Calculated properties

Compound, System, Functional, Remark, new Ge–Cl bond length in the product [Å], new Si–H bond length in the product [Å]
"Si0.5Ge0.5(100)-(2×1), with one Cl on each dimer atom", "etch step (*Si)2(*SiCl)GeCl + HCl(g) → (*Si)2GeCl2 + *SiHCl (HCl breaking the Ge-Si dimer bond), at a site where one Ge atom starts bonded to Cl at 2.16, Si at 2.40, Si at 2.41, Si at 2.46 Å, 1.22 nm² cell", r²SCAN+rVV10, one random arrangement of the alloy, 2.17, 1.49